Computed values

Crystal, Symmetry, Case, Method, Result, experiment
CaN, C2/m, -, r2SCAN+rVV10, mass per unit volume 2.59 g/cm3; signed distance to the hull of all other phases (positive above) -20 meV/atom; cohesion energy 4.41 eV atom⁻¹, -
gallium monosulfide, C2/m, "gap: HSE06, wavelength: 589, thickness: 500", "r2SCAN+rVV10 with independent particles and HSE06's gap, at 589 nm", index of refraction at λ = 589 nm (if hν is below the direct bandgap) 2.58; birefringence at 589 nm (if below the direct band gap) 0.267, -
Sc2CCl2, R-3m, "temperature: 600, doping: 20", a relaxation time of 10 fs in r2SCAN with spin-orbit coupling, "maximum n-type power factor at 600 K (τ = 10 fs) 49.7 μW/(cm K²); (S²σ)_max for hole doping (CRTA, τ = 10 fs, T = 600 K) 29.6 μW/(cm K²)", -
IrRh6Mg, Fm-3m, -, r²SCAN, mass per unit volume 12.46 g/cm3; signed distance to the hull of all other phases (positive above) -26 meV/atom; cohesion energy 5.36 eV atom⁻¹; electronic density of states at the Fermi level N(E_F) 0.94 per eV per atom, -
cadmium indium selenide, R-3m, -, HSE06+D3, V/N 26.8 Å³ per atom, -
OsMgSi, P4/nmm, -, GGA-PBEsol, ρ(300 K) for 8 nm × 8 nm wire 28.4 uOhm cm, -
ZrMgN2, P-6m2, -, r2SCAN+rVV10, electron effective mass m* 0.54 mₑ, -
AlLi3Cl6, R3, -, r2SCAN+rVV10, V/N 23.7 Å³ per atom, -
Y2C2BrF, C2/m, -, r2SCAN+rVV10, V/N 17.6 Å³ per atom, -
Sn4As3, R-3m, -, r²SCAN, net magnetic moment μ 0.00 μB/atom, -
In3NiMgLa, Cmcm, -, r²SCAN, net magnetic moment μ 0.00 μB/atom, -
sodium orthophosphate, Pmn21, -, r2SCAN+rVV10, ΔH_f -2.38 eV atom⁻¹, Na3PO4 (P-421c): formation enthalpy = -1917.4 kJ/mol (298 K)
GdMnOsH6, F-43m, -, r²SCAN, maximum zone-center phonon frequency without the nonanalytic correction 1921 cm^-1; wavenumber of the softest optical phonon 82 cm^-1; vibrational frequency of hydrogen moving in phase with its own copies 1164 cm^-1, -
Sn3AgBa, I4mm, -, GGA-PBEsol, mass per unit volume 7.13 g/cm3; electronic density of states at the Fermi level N(E_F) 0.26 per eV per atom, -
TlScSe2, R-3m, -, r2SCAN+rVV10, ΔH_f -1.46 eV atom⁻¹, -
RbNaB2H8, R-3m, -, HSE, theoretical energy gap 6.95 eV, -
K2CdGe2F12, I-4, -, r²SCAN, ΔH_f -2.76 eV atom⁻¹, -
Ag2TaSbO6, R-3, -, r²SCAN, ΔH_f -1.66 eV atom⁻¹, -
W2Tl2O7, Amm2, -, r2SCAN+rVV10, static ε_r 36.6, -
CdAuCa, Pnma, -, "r2SCAN, from the optical spectrum", free-carrier plasma frequency ω_p 4.52 eV, -
SnSiP, P-3m1, -, optB86b-vdW, net magnetic moment μ 0.00 μB/atom, -
K2BrClF2, I4mm, -, HSE, theoretical energy gap 4.51 eV, -
CdAu2Se4, P-4, -, r2SCAN+rVV10, static ε_r 13.9, -
Zn2BaP2, P-3m1, -, r²SCAN, electron effective mass m* 0.45 mₑ, -